Simulation summary

calcium vanadium oxide (Ca2V3O8) [C2/m, #12], +0.75% equibiaxial strain in (001) by HISS => net magnetic moment 0.23 μB per atom